DFT results

Zn₄SbP₃Br₄ [Cm] was studied in r²SCAN+D3(BJ), where its mean bond length between the Br site and its 2 nearest neighbours equals 2.432 angstrom.
Within r²SCAN+rVV10, CoBr3 [C2/m] is found to have a mean bond length between the Br site and its 2 nearest neighbours of 2.391 angstrom.